Calculated properties

vdW-DF3-opt2 gives the KNa2P(010) surface in Pmmn, No. 59 (9.6 Å slab) an EA of 2.54 eV. HISS predicts that the MgCd4Se2Te3(010) surface in Cm, No. 8 (6.7 Å slab) has an EA of 3.51 eV. HSE06 predicts that the Ba4Bi2S(010) surface in C2/m, No. 12 (9.6 Å slab) has an EA of 1.88 eV. HISS predicts that the SrHOBr(010) surface in C2/m, No. 12 (6.4 Å slab) has an EA of 1.37 eV. PBEsol predicts that the InGaWO6(100) surface in P-42_1m, No. 113 (9.4 Å slab) has an EA of 5.76 eV. HSE06 gives the KCuS(001) surface in Pnma, No. 62 (9.3 Å slab) an EA of 2.30 eV. PBEsol+D3 predicts that the BaN3Cl(010) surface in P2_1/m, No. 11 (8.9 Å slab) has an EA of 1.42 eV. HSE06 predicts that the stannite CuZn2InS4(100) surface in I-42m, No. 121 (10.8 Å slab) has an EA of 3.29 eV.